Computed values

* AuCu2AsS4 (No. 111): DFT-LDA electronic DOS in a window of about ±0.4 eV centered on the Fermi energy 0.498 states/eV per atom
* SnPtSe4 (No. 164): GGA-PBE electronic DOS in a window of about ±0.4 eV centered on the Fermi energy 0.204 states/eV per atom